Formula & System & Functional & Remark & Binding energy of the Mo 3d5/2 photoemission line (zero at the Fermi level, calibrated using one measured line) [eV] & XPS chemical shift of Mo 3d5/2 from the substrate component [eV] \\
\hline
pristine Mo(110) & surface Mo atom (bonded to 10 Mo, and to W and Cl of the adsorbate; level with the adsorbate-free surface's top heavy atom) beside reacted WCl6 (split into Cl2W (on Mo) and 4 × Cl (on Mo)), surface coverage 0.89 nm⁻² & RPBE ΔSCF on r²SCAN+rVV10 geometries & its lab check passed, but had no case like this; other products may be lower & 227.72 & -0.17 \\